Crystal & Space group & Method & ε′(633 nm) & Optical dielectric constant (imaginary part, 633 nm) \\
\hline
Sc8C3OSe3 & R-3m & r2SCAN & 10 & 6.7 \\
LaIrGe3 & I4mm & r2SCAN & 2.7 & 23 \\
Y5InSe4 & I4/m & r²SCAN+rVV10 & 0.65 & 10 \\
Ca2Pd3Bi & R-3m & r2SCAN & -8.3 & 13 \\
Ga & Cmcm & r2SCAN & -34 & 47 \\
BeZrTe & Cmmm & r²SCAN+rVV10 & 8.8 & 10 \\
cubic Laves phase YbAl2 & - & r2SCAN & -1.3 & 20 \\
ScIr4CuGa2 & P4/mmm & r2SCAN & 12 & 19 \\
TaNb12Rh3 & Pmmm & r2SCAN & -7.3 & 39 \\
La2Pt3Al5 & Ibam & r2SCAN & 0.88 & 14 \\
Heusler Ru2TiGa & Fm-3m & r2SCAN & 21 & 21 \\
Ti3NbRu4 & Pmmm & r2SCAN & 22 & 33 \\
La8PtCu2 & C2/m & r2SCAN & -12 & 23 \\
La8IrGa2 & C2/m & r2SCAN & -6.4 & 26 \\
La2Cu3AlGe4 & P-4m2 & r2SCAN & 4.4 & 23 \\
LaAu3Al & P6_3/mmc & r2SCAN & -7.7 & 17 \\